Relaxed structures from a DFT study of these cases:
- tetrakis(ethylmethylamido)hafnium adsorbed on 4H-SiC(0001), with one OH on each top Si atom
- the reaction O-H* + Hf(NEtMe)4 → O-Hf(NEtMe)3* + HNEtMe (Hf(NEtMe)4 = tetrakis(ethylmethylamido)hafnium) on 4H-SiC(0001), with one OH on each top Si atom

They can include metastable forms and reference structures, such as a clean host or a free molecule. Learned potentials proposed many of the starting structures, and made any amorphous part.

A slab (C100H76HfN4O22Si88), relaxed in r2SCAN+rVV10 with the first 66 atoms held:
291
Lattice="14.0911 0 0 -4.026 12.7843 0 0 0 35" pbc="T T F"
H 0 0 6
H 3.02 0.581 6
H 6.039 1.162 6
H 9.059 1.743 6
H 12.078 2.324 6
H 1.007 2.905 6
H 4.026 3.486 6
H 7.046 4.068 6
H 10.065 4.649 6
H -1.006 5.23 6
H 2.013 5.811 6
H 5.033 6.392 6
H 8.052 6.973 6
H 11.072 7.554 6
H 0 8.135 6
H 3.02 8.716 6
H 6.039 9.297 6
H 9.059 9.878 6
H -2.013 10.46 6
H 1.007 11.041 6
H 4.026 11.622 6
H 7.046 12.203 6
C 0 0 7.098
C 3.02 0.581 7.098
C 6.039 1.162 7.098
C 9.058 1.743 7.098
C 12.078 2.324 7.098
C 1.006 2.906 7.098
C 4.026 3.487 7.098
C 7.046 4.068 7.098
C 10.065 4.649 7.098
C -1.006 5.23 7.098
C 2.013 5.811 7.098
C 5.032 6.392 7.098
C 8.052 6.973 7.098
C 11.072 7.554 7.098
C 0 8.136 7.098
C 3.02 8.717 7.098
C 6.039 9.298 7.098
C 9.058 9.879 7.098
C -2.013 10.46 7.098
C 1.006 11.041 7.098
C 4.026 11.622 7.098
C 7.046 12.203 7.098
Si 9.394 0 7.729
Si 12.414 0.581 7.729
Si 1.342 1.162 7.729
Si 4.362 1.743 7.729
Si 7.381 2.324 7.729
Si 10.4 2.906 7.729
Si -0.671 3.487 7.729
Si 2.348 4.068 7.729
Si 5.368 4.649 7.729
Si 8.388 5.23 7.729
Si 11.407 5.811 7.729
Si 0.336 6.392 7.729
Si 3.355 6.973 7.729
Si 6.374 7.554 7.729
Si 9.394 8.136 7.729
Si -1.678 8.717 7.729
Si 1.342 9.298 7.729
Si 4.362 9.879 7.729
Si 7.381 10.46 7.729
Si 10.4 11.041 7.729
Si -0.671 11.622 7.729
Si 2.348 12.203 7.729
C 9.395 -0.001 9.616
C 12.413 0.582 9.617
C 1.343 1.162 9.617
C 4.361 1.744 9.617
C 7.382 2.324 9.616
C 10.4 2.906 9.617
C -0.67 3.486 9.617
C 2.348 4.068 9.617
C 5.368 4.648 9.617
C 8.387 5.23 9.616
C 11.407 5.81 9.617
C 0.335 6.393 9.617
C 3.355 6.972 9.617
C 6.374 7.555 9.617
C 9.394 8.135 9.617
C -1.678 8.718 9.617
C 1.343 9.297 9.617
C 4.361 9.88 9.617
C 7.382 10.459 9.617
C 10.4 11.042 9.617
C -0.671 11.622 9.617
C 2.347 12.204 9.617
Si -0.001 0.001 10.246
Si 3.02 0.58 10.246
Si 6.038 1.163 10.245
Si 9.059 1.742 10.245
Si 12.077 2.325 10.245
Si 1.007 2.904 10.246
Si 4.024 3.488 10.246
Si 7.046 4.067 10.245
Si 10.063 4.649 10.245
Si -1.006 5.229 10.245
Si 2.012 5.812 10.246
Si 5.033 6.391 10.246
Si 8.05 6.974 10.245
Si 11.072 7.553 10.245
Si -0.002 8.137 10.246
Si 3.02 8.715 10.245
Si 6.038 9.299 10.245
Si 9.06 9.878 10.245
Si -2.014 10.461 10.246
Si 1.007 11.04 10.246
Si 4.025 11.623 10.245
Si 7.046 12.202 10.245
C -0.002 0.003 12.129
C 3.022 0.578 12.129
C 6.037 1.165 12.128
C 9.062 1.74 12.128
C 12.076 2.327 12.128
C 1.01 2.902 12.129
C 4.024 3.489 12.129
C 7.049 4.064 12.128
C 10.062 4.651 12.127
C -1.004 5.226 12.128
C 2.011 5.813 12.129
C 5.035 6.389 12.129
C 8.049 6.975 12.127
C 11.074 7.551 12.128
C -0.003 8.138 12.129
C 3.023 8.713 12.128
C 6.037 9.3 12.128
C 9.062 9.875 12.128
C -2.015 10.462 12.13
C 1.009 11.037 12.129
C 4.024 11.625 12.127
C 7.049 12.2 12.128
Si 7.713 0.585 12.763
Si 10.74 1.157 12.763
Si -0.339 1.747 12.764
Si 2.688 2.319 12.765
Si 5.7 2.909 12.763
Si 8.727 3.481 12.763
Si 11.738 4.071 12.762
Si 0.674 4.644 12.764
Si 3.687 5.234 12.765
Si 6.714 5.806 12.764
Si 9.725 6.396 12.762
Si -1.339 6.968 12.764
Si 1.673 7.558 12.763
Si 4.7 8.131 12.765
Si 7.714 8.72 12.761
Si 10.74 9.293 12.764
Si -0.339 9.882 12.767
Si 2.688 10.455 12.763
Si 5.7 11.045 12.762
Si 8.727 11.617 12.764
Si -2.352 12.207 12.765
Si 0.675 12.78 12.763
C 7.703 0.589 14.655
C 10.743 1.146 14.655
C -0.35 1.751 14.657
C 2.69 2.309 14.657
C 5.69 2.913 14.654
C 8.729 3.47 14.655
C 11.726 4.074 14.652
C 0.677 4.633 14.656
C 3.677 5.238 14.656
C 6.715 5.795 14.656
C 9.714 6.399 14.653
C -1.337 6.957 14.654
C 1.664 7.562 14.653
C 4.703 8.12 14.658
C 7.705 8.723 14.651
C 10.743 9.281 14.656
C -0.348 9.885 14.661
C 2.692 10.444 14.653
C 5.69 11.049 14.653
C 8.73 11.605 14.656
C -2.362 12.21 14.658
C 0.677 12.769 14.653
Si 14.07 0.006 15.265
Si 3.024 0.558 15.266
Si 6.018 1.168 15.263
Si 9.062 1.72 15.264
Si 12.056 2.331 15.264
Si 1.01 2.884 15.266
Si 4.007 3.492 15.263
Si 7.049 4.045 15.264
Si 10.044 4.655 15.263
Si -1.006 5.207 15.261
Si 1.992 5.818 15.264
Si 5.035 6.371 15.267
Si 8.031 6.979 15.263
Si 11.074 7.53 15.263
Si -0.02 8.137 15.269
Si 3.02 8.695 15.264
Si 6.022 9.304 15.258
Si 9.062 9.855 15.264
Si -2.033 10.464 15.268
Si 1.012 11.021 15.265
Si 4.006 11.627 15.261
Si 7.049 12.18 15.264
O 2.996 0.434 16.915
O 5.894 1.156 16.913
O 9.034 1.595 16.913
O 11.928 2.326 16.913
O 0.982 2.759 16.916
O 3.89 3.479 16.913
O 7.019 3.923 16.914
O 9.917 4.645 16.912
O -1.05 5.072 16.908
O 1.866 5.794 16.908
O 5.01 6.252 16.918
O 7.903 6.969 16.913
O 11.031 7.403 16.909
O -0.153 8.088 16.913
O 2.961 8.571 16.911
O 5.918 9.297 16.905
O 9.032 9.733 16.914
O -2.167 10.454 16.917
O 0.99 10.915 16.911
O 3.882 11.618 16.912
O 7.02 12.056 16.913
O 9.915 12.78 16.914
H 3.842 0.672 17.325
H 0.214 0.795 17.325
H 9.877 1.844 17.323
H 6.257 1.957 17.323
H 1.828 3.001 17.326
H 12.275 3.139 17.314
H 7.863 4.172 17.324
H 4.271 4.271 17.324
H -0.214 5.315 17.335
H 10.282 5.447 17.321
H 5.856 6.505 17.32
H -2.227 7.649 17.342
H 8.276 7.765 17.323
H 9.876 9.98 17.323
H 6.285 10.099 17.309
H -1.795 11.25 17.328
H 1.834 11.168 17.317
H 7.864 12.301 17.324
H 4.25 12.418 17.321
H 2.243 6.569 17.354
H 0.288 8.814 17.38
H 3.767 8.864 17.362
H 2.506 4.506 18.986
H 4.469 10.021 18.981
H -0.575 9.81 19.06
H 4.523 8.271 19.201
H 0.346 5.828 19.257
H 0.134 4.066 19.35
H -1.574 6.895 19.359
H -2.312 8.499 19.506
H 6.736 9.207 19.621
H 1.03 10.289 19.61
H 4.67 5.642 19.718
C 4.575 9.226 19.738
C 0.581 4.933 19.84
C 0.08 9.862 19.939
C 2.082 4.78 19.963
C -1.975 7.625 20.067
N 2.702 5.994 20.449
C 5.958 9.347 20.376
H 11.238 7.187 20.548
H 2.317 3.946 20.646
N 0.299 8.57 20.56
H -0.389 10.573 20.641
H 3.301 11.403 20.592
C 4.129 5.822 20.66
N 3.46 9.295 20.663
H 0.114 5.048 20.822
H 6.108 10.328 20.83
H 4.572 6.721 21.113
Hf 2.12 7.83 21.123
C -0.925 8.004 21.108
H 6.095 8.592 21.154
H 4.344 4.983 21.337
C 3.342 10.58 21.324
H -0.666 7.116 21.698
H -1.376 8.719 21.818
H 2.417 10.627 21.909
H 4.167 10.791 22.016
N 1.941 7.652 23.148
H 3.222 6.019 23.343
H 0.852 9.439 23.323
H 0.926 5.096 23.482
C 2.464 6.545 23.932
C 1.246 8.637 23.954
C 1.4 5.536 24.362
H 0.389 8.214 24.496
H 1.912 9.095 24.7
H 2.981 6.933 24.824
H 1.842 4.731 24.953
H 0.623 6.005 24.967

A slab (C100H76HfN4O22Si88), relaxed in r2SCAN+rVV10 with the first 66 atoms held:
291
Lattice="14.0911 0 0 -4.026 12.7843 0 0 0 35" pbc="T T F"
H 0 0 6
H 3.02 0.581 6
H 6.039 1.162 6
H 9.059 1.743 6
H 12.078 2.324 6
H 1.007 2.905 6
H 4.026 3.486 6
H 7.046 4.068 6
H 10.065 4.649 6
H -1.006 5.23 6
H 2.013 5.811 6
H 5.033 6.392 6
H 8.052 6.973 6
H 11.072 7.554 6
H 0 8.135 6
H 3.02 8.716 6
H 6.039 9.297 6
H 9.059 9.878 6
H -2.013 10.46 6
H 1.007 11.041 6
H 4.026 11.622 6
H 7.046 12.203 6
C 0 0 7.098
C 3.02 0.581 7.098
C 6.039 1.162 7.098
C 9.058 1.743 7.098
C 12.078 2.324 7.098
C 1.006 2.906 7.098
C 4.026 3.487 7.098
C 7.046 4.068 7.098
C 10.065 4.649 7.098
C -1.006 5.23 7.098
C 2.013 5.811 7.098
C 5.032 6.392 7.098
C 8.052 6.973 7.098
C 11.072 7.554 7.098
C 0 8.136 7.098
C 3.02 8.717 7.098
C 6.039 9.298 7.098
C 9.058 9.879 7.098
C -2.013 10.46 7.098
C 1.006 11.041 7.098
C 4.026 11.622 7.098
C 7.046 12.203 7.098
Si 9.394 0 7.729
Si 12.414 0.581 7.729
Si 1.342 1.162 7.729
Si 4.362 1.743 7.729
Si 7.381 2.324 7.729
Si 10.4 2.906 7.729
Si -0.671 3.487 7.729
Si 2.348 4.068 7.729
Si 5.368 4.649 7.729
Si 8.388 5.23 7.729
Si 11.407 5.811 7.729
Si 0.336 6.392 7.729
Si 3.355 6.973 7.729
Si 6.374 7.554 7.729
Si 9.394 8.136 7.729
Si -1.678 8.717 7.729
Si 1.342 9.298 7.729
Si 4.362 9.879 7.729
Si 7.381 10.46 7.729
Si 10.4 11.041 7.729
Si -0.671 11.622 7.729
Si 2.348 12.203 7.729
C 9.395 -0.001 9.617
C 12.413 0.582 9.617
C 1.343 1.161 9.617
C 4.361 1.744 9.618
C 7.381 2.324 9.617
C 10.4 2.906 9.617
C -0.67 3.486 9.616
C 2.348 4.068 9.617
C 5.368 4.648 9.617
C 8.387 5.231 9.617
C 11.408 5.811 9.616
C 0.335 6.393 9.617
C 3.356 6.972 9.617
C 6.373 7.555 9.617
C 9.394 8.135 9.617
C -1.678 8.718 9.617
C 1.343 9.297 9.617
C 4.361 9.88 9.617
C 7.382 10.459 9.617
C 10.4 11.042 9.617
C -0.671 11.621 9.617
C 2.348 12.204 9.617
Si -0.001 0.001 10.245
Si 3.02 0.58 10.246
Si 6.038 1.163 10.247
Si 9.059 1.742 10.246
Si 12.077 2.325 10.245
Si 1.007 2.904 10.245
Si 4.025 3.488 10.246
Si 7.046 4.067 10.245
Si 10.064 4.65 10.245
Si -1.005 5.228 10.245
Si 2.012 5.812 10.245
Si 5.033 6.391 10.246
Si 8.051 6.974 10.245
Si 11.072 7.553 10.245
Si -0.001 8.137 10.245
Si 3.02 8.715 10.245
Si 6.038 9.299 10.246
Si 9.059 9.878 10.245
Si -2.015 10.461 10.245
Si 1.007 11.04 10.245
Si 4.025 11.624 10.245
Si 7.046 12.202 10.245
C -0.002 0.003 12.128
C 3.023 0.578 12.129
C 6.038 1.165 12.131
C 9.062 1.74 12.129
C 12.076 2.327 12.128
C 1.01 2.902 12.129
C 4.024 3.489 12.13
C 7.048 4.065 12.128
C 10.063 4.652 12.127
C -1.003 5.226 12.127
C 2.011 5.813 12.129
C 5.035 6.389 12.13
C 8.049 6.976 12.129
C 11.074 7.551 12.128
C -0.002 8.138 12.128
C 3.023 8.712 12.128
C 6.037 9.301 12.13
C 9.062 9.875 12.128
C -2.015 10.463 12.128
C 1.01 11.038 12.127
C 4.024 11.625 12.128
C 7.049 12.199 12.129
Si 7.713 0.583 12.767
Si 10.741 1.157 12.762
Si -0.339 1.747 12.763
Si 2.689 2.32 12.764
Si 5.7 2.909 12.765
Si 8.727 3.483 12.761
Si 11.739 4.072 12.763
Si 0.675 4.644 12.764
Si 3.687 5.234 12.765
Si 6.714 5.806 12.765
Si 9.726 6.396 12.763
Si -1.339 6.967 12.761
Si 1.674 7.558 12.763
Si 4.701 8.131 12.765
Si 7.713 8.721 12.764
Si 10.74 9.293 12.764
Si -0.339 9.883 12.762
Si 2.688 10.455 12.761
Si 5.699 11.045 12.766
Si 8.728 11.617 12.763
Si -2.352 12.207 12.763
Si 0.676 12.779 12.765
C 8.729 3.473 14.65
C 2.692 10.444 14.648
C 7.704 0.588 14.662
C 10.745 1.146 14.652
C -0.349 1.751 14.655
C 2.691 2.309 14.656
C 5.69 2.913 14.658
C 11.729 4.075 14.655
C 0.678 4.633 14.656
C 3.676 5.238 14.658
C 6.716 5.795 14.657
C 9.715 6.4 14.655
C -1.337 6.956 14.65
C 1.663 7.562 14.655
C 4.703 8.12 14.657
C 7.703 8.725 14.656
C 10.743 9.282 14.656
C -0.35 9.887 14.653
C 5.688 11.049 14.66
C 8.731 11.606 14.654
C -2.362 12.211 14.655
C 0.678 12.768 14.657
Si 14.07 0.005 15.264
Si 3.023 0.558 15.262
Si 6.019 1.167 15.268
Si 9.065 1.725 15.257
Si 12.058 2.33 15.263
Si 1.01 2.883 15.265
Si 4.006 3.492 15.266
Si 7.05 4.045 15.265
Si 10.044 4.655 15.262
Si -1.003 5.208 15.263
Si 1.992 5.817 15.266
Si 5.036 6.37 15.267
Si 8.031 6.979 15.265
Si 11.076 7.531 15.263
Si -0.024 8.14 15.258
Si 3.022 8.696 15.259
Si 6.019 9.303 15.267
Si 9.063 9.856 15.264
Si -2.033 10.466 15.264
Si 1.013 11.017 15.261
Si 4.004 11.627 15.272
Si 7.05 12.181 15.262
O 2.994 0.436 16.912
O 5.895 1.152 16.917
O 9.044 1.627 16.903
O 11.932 2.321 16.913
O 0.981 2.759 16.914
O 3.879 3.478 16.916
O 7.022 3.922 16.915
O 9.918 4.643 16.912
O -1.032 5.086 16.912
O 1.865 5.805 16.915
O 5.003 6.246 16.916
O 7.907 6.969 16.914
O 11.051 7.409 16.912
O -0.169 8.122 16.904
O 2.978 8.579 16.908
O 5.903 9.29 16.916
O 9.037 9.734 16.914
O -2.156 10.457 16.914
O 1.003 10.889 16.91
O 3.846 11.561 16.916
O 7.032 12.055 16.909
O 9.918 12.78 16.913
H 3.83 0.707 17.321
H 0.219 0.795 17.323
H 6.269 1.942 17.338
H 9.882 1.901 17.309
H 1.823 3.013 17.324
H 12.3 3.119 17.323
H 7.864 4.172 17.326
H 4.251 4.274 17.328
H -0.19 5.339 17.323
H 10.284 5.443 17.322
H 5.841 6.506 17.331
H 2.243 6.596 17.331
H -2.189 7.648 17.313
H 8.272 7.77 17.324
H 0.184 8.918 17.331
H 3.791 8.886 17.339
H 9.883 9.975 17.322
H 6.293 10.078 17.328
H 1.884 11.028 17.297
H -1.8 11.261 17.324
H 7.874 12.312 17.316
H 4.136 12.331 17.427
H 9.721 0.27 18.886
H 1.4 8.231 19.045
H 0.902 12.565 19.042
H 7.921 1.863 19.064
H -0.025 10.3 19.12
H 5.334 10.587 19.29
H 3.801 8.201 19.531
H -0.913 8.864 19.633
H 6.957 11.143 19.719
H 4.288 1.242 19.789
H -0.713 12.541 19.759
C 4.333 0.147 19.892
C -0.089 9.532 19.894
C 5.427 12.66 19.876
C 7.664 1.431 20.041
C 1.205 8.748 19.998
C 5.899 11.225 19.976
N 8.027 0.02 20.115
H 6.595 1.575 20.205
N 2.363 9.547 20.357
C 3.517 8.672 20.486
H 10.011 0.493 20.603
H 1.078 7.945 20.746
H 8.197 2.024 20.803
H -0.33 10.026 20.837
H 4.39 9.21 20.859
H 5.773 10.841 20.993
Hf 2.64 11.498 20.978
N 0.891 12.498 21.145
H 3.314 7.856 21.197
H 3.88 2.233 21.803
H -0.912 12.647 22.205
C 4.176 0.134 22.32
C 4.287 1.628 22.615
H 5.334 1.907 22.755
H 8.116 0.445 22.918
N 3.273 11.298 22.893
H 2.347 9.465 23.187
H 0.53 12.356 23.178
H 4.827 9.065 23.365
H 3.739 1.883 23.524
C 3.99 12.361 23.574
C 2.992 10.152 23.744
H 5.004 12.067 23.876
C 4.232 9.397 24.217
H 3.457 12.684 24.48
H 2.416 10.48 24.625
H 3.943 8.518 24.796
H 4.865 10.017 24.853

A slab (C100H76HfN4O22Si88), relaxed in r2SCAN+rVV10 with the first 66 atoms held:
291
Lattice="14.0911 0 0 -4.026 12.7843 0 0 0 35" pbc="T T F"
H 0 0 6
H 3.02 0.581 6
H 6.039 1.162 6
H 9.059 1.743 6
H 12.078 2.324 6
H 1.007 2.905 6
H 4.026 3.486 6
H 7.046 4.068 6
H 10.065 4.649 6
H -1.006 5.23 6
H 2.013 5.811 6
H 5.033 6.392 6
H 8.052 6.973 6
H 11.072 7.554 6
H 0 8.135 6
H 3.02 8.716 6
H 6.039 9.297 6
H 9.059 9.878 6
H -2.013 10.46 6
H 1.007 11.041 6
H 4.026 11.622 6
H 7.046 12.203 6
C 0 0 7.098
C 3.02 0.581 7.098
C 6.039 1.162 7.098
C 9.058 1.743 7.098
C 12.078 2.324 7.098
C 1.006 2.906 7.098
C 4.026 3.487 7.098
C 7.046 4.068 7.098
C 10.065 4.649 7.098
C -1.006 5.23 7.098
C 2.013 5.811 7.098
C 5.032 6.392 7.098
C 8.052 6.973 7.098
C 11.072 7.554 7.098
C 0 8.136 7.098
C 3.02 8.717 7.098
C 6.039 9.298 7.098
C 9.058 9.879 7.098
C -2.013 10.46 7.098
C 1.006 11.041 7.098
C 4.026 11.622 7.098
C 7.046 12.203 7.098
Si 9.394 0 7.729
Si 12.414 0.581 7.729
Si 1.342 1.162 7.729
Si 4.362 1.743 7.729
Si 7.381 2.324 7.729
Si 10.4 2.906 7.729
Si -0.671 3.487 7.729
Si 2.348 4.068 7.729
Si 5.368 4.649 7.729
Si 8.388 5.23 7.729
Si 11.407 5.811 7.729
Si 0.336 6.392 7.729
Si 3.355 6.973 7.729
Si 6.374 7.554 7.729
Si 9.394 8.136 7.729
Si -1.678 8.717 7.729
Si 1.342 9.298 7.729
Si 4.362 9.879 7.729
Si 7.381 10.46 7.729
Si 10.4 11.041 7.729
Si -0.671 11.622 7.729
Si 2.348 12.203 7.729
C 9.395 -0.001 9.617
C 12.413 0.582 9.617
C 1.343 1.161 9.616
C 4.361 1.744 9.616
C 7.382 2.323 9.616
C 10.4 2.906 9.617
C -0.67 3.486 9.617
C 2.348 4.069 9.616
C 5.369 4.649 9.617
C 8.387 5.23 9.617
C 11.407 5.81 9.617
C 0.335 6.393 9.616
C 3.356 6.973 9.617
C 6.374 7.555 9.617
C 9.395 8.135 9.617
C -1.678 8.717 9.617
C 1.343 9.297 9.617
C 4.361 9.88 9.617
C 7.382 10.459 9.617
C 10.4 11.042 9.616
C -0.67 11.621 9.617
C 2.348 12.204 9.617
Si -0.001 0.001 10.245
Si 3.02 0.58 10.245
Si 6.038 1.163 10.246
Si 9.059 1.742 10.246
Si 12.077 2.326 10.245
Si 1.007 2.904 10.245
Si 4.025 3.488 10.245
Si 7.046 4.066 10.245
Si 10.064 4.649 10.246
Si -1.006 5.229 10.245
Si 2.012 5.812 10.245
Si 5.033 6.391 10.246
Si 8.051 6.974 10.245
Si 11.072 7.553 10.245
Si -0.001 8.136 10.245
Si 3.02 8.715 10.246
Si 6.038 9.299 10.246
Si 9.06 9.878 10.245
Si -2.014 10.461 10.245
Si 1.007 11.04 10.246
Si 4.025 11.623 10.246
Si 7.046 12.202 10.245
C -0.002 0.003 12.129
C 3.023 0.577 12.128
C 6.037 1.165 12.129
C 9.062 1.74 12.129
C 12.076 2.327 12.129
C 1.01 2.901 12.127
C 4.024 3.489 12.127
C 7.049 4.064 12.128
C 10.063 4.652 12.129
C -1.003 5.226 12.128
C 2.011 5.814 12.127
C 5.036 6.389 12.129
C 8.05 6.976 12.127
C 11.075 7.551 12.128
C -0.002 8.138 12.128
C 3.023 8.713 12.129
C 6.036 9.3 12.129
C 9.062 9.875 12.128
C -2.016 10.463 12.128
C 1.01 11.037 12.129
C 4.024 11.625 12.129
C 7.049 12.2 12.128
Si 7.713 0.585 12.764
Si 10.74 1.157 12.764
Si -0.339 1.747 12.764
Si 2.688 2.319 12.763
Si 5.7 2.91 12.763
Si 8.727 3.481 12.764
Si 11.739 4.072 12.764
Si 0.676 4.643 12.761
Si 3.686 5.233 12.761
Si 6.715 5.806 12.762
Si 9.726 6.396 12.764
Si -1.338 6.968 12.764
Si 1.673 7.559 12.764
Si 4.7 8.131 12.766
Si 7.713 8.72 12.763
Si 10.74 9.292 12.763
Si -0.34 9.883 12.763
Si 2.689 10.454 12.766
Si 5.7 11.046 12.764
Si 8.727 11.617 12.764
Si -2.352 12.207 12.764
Si 0.675 12.779 12.764
C 7.703 0.589 14.656
C 10.743 1.146 14.656
C -0.349 1.751 14.656
C 2.691 2.308 14.654
C 5.689 2.915 14.655
C 8.73 3.47 14.656
C 11.729 4.076 14.655
C 0.679 4.632 14.651
C 3.676 5.237 14.65
C 6.718 5.794 14.653
C 9.715 6.4 14.657
C -1.335 6.957 14.656
C 1.662 7.562 14.655
C 4.702 8.12 14.661
C 7.703 8.724 14.653
C 10.742 9.281 14.654
C -0.351 9.887 14.653
C 2.691 10.443 14.66
C 5.689 11.05 14.655
C 8.73 11.606 14.656
C -2.362 12.212 14.655
C 0.678 12.768 14.655
Si 14.07 0.006 15.265
Si 3.024 0.559 15.264
Si 6.018 1.169 15.263
Si 9.062 1.721 15.265
Si 12.058 2.33 15.265
Si 1.011 2.883 15.264
Si 4.005 3.493 15.264
Si 7.05 4.046 15.265
Si 10.045 4.655 15.265
Si -1 5.206 15.26
Si 1.993 5.817 15.259
Si 5.036 6.367 15.259
Si 8.03 6.979 15.265
Si 11.075 7.531 15.265
Si -0.022 8.143 15.265
Si 3.021 8.693 15.273
Si 6.02 9.304 15.263
Si 9.062 9.855 15.264
Si -2.035 10.466 15.262
Si 1.01 11.019 15.263
Si 4.005 11.628 15.266
Si 7.049 12.181 15.265
O 2.995 0.442 16.914
O 5.886 1.157 16.91
O 9.033 1.597 16.914
O 11.931 2.32 16.913
O 0.984 2.764 16.913
O 3.874 3.484 16.913
O 7.023 3.925 16.914
O 9.92 4.645 16.915
O -1.016 5.076 16.909
O 1.868 5.806 16.908
O 5.005 6.226 16.904
O 7.9 6.966 16.913
O 11.048 7.408 16.915
O -0.155 8.145 16.915
O 2.953 8.552 16.919
O 5.909 9.298 16.91
O 9.03 9.731 16.912
O -2.172 10.454 16.911
O 0.959 10.887 16.908
O 3.88 11.618 16.914
O 7.021 12.058 16.914
O 9.919 12.781 16.914
H 3.835 0.711 17.32
H 0.219 0.796 17.325
H 9.876 1.845 17.326
H 6.257 1.948 17.331
H 1.831 3.004 17.321
H 12.297 3.118 17.325
H 7.869 4.168 17.323
H 4.232 4.287 17.325
H -0.16 5.296 17.31
H 10.275 5.45 17.325
H 5.848 6.46 17.322
H 2.221 6.613 17.317
H -2.207 7.677 17.327
H 8.256 7.768 17.327
H 0.195 8.958 17.315
H 9.872 9.979 17.325
H 6.298 10.087 17.32
H -1.818 11.256 17.327
H 7.863 12.309 17.325
H 4.251 12.413 17.327
H 3.744 8.838 17.398
H 1.778 11.14 17.361
H 5.268 7.871 18.932
H -0.384 10.646 19.03
H 4.725 10.294 19.129
H -1.446 6.095 19.154
H 0.695 7.284 19.209
H 0.648 12.588 19.196
H 2.364 12.203 19.316
H 3.516 6.135 19.448
H 0.985 5.585 19.535
H 5.15 5.559 19.804
H -0.593 9.069 19.779
C 1.494 12.544 19.883
C 0.53 6.496 19.962
C 4.926 7.697 19.964
C -0.362 10.116 19.99
C -0.974 6.278 20.121
C 4.386 6.285 20.092
H 5.717 0.776 20.233
C 4.521 10.045 20.181
N 3.962 8.712 20.341
H -1.443 7.151 20.582
H 5.828 7.8 20.593
H -1.185 10.512 20.607
H 3.831 10.809 20.557
N 0.916 10.235 20.665
H 5.463 10.157 20.74
H -1.18 5.414 20.755
H 4.083 6.07 21.12
C 1.205 11.608 21.053
N 1.216 6.867 21.187
Hf 2.132 8.678 21.249
H 0.359 12.016 21.634
H 2.063 11.609 21.736
H 1.689 4.894 21.774
C 1.24 5.814 22.18
H 0.239 5.553 22.55
H 1.836 6.127 23.039
H 4.715 8.95 23.104
N 2.632 8.979 23.189
H 0.593 8.747 23.555
C 3.919 9.114 23.833
H 1.095 11.152 24.006
C 1.502 9.029 24.106
H 4.076 10.107 24.277
H 4.041 8.375 24.64
C 1.27 10.387 24.763
H 1.627 8.262 24.889
H 0.401 10.351 25.423
H 2.128 10.691 25.364
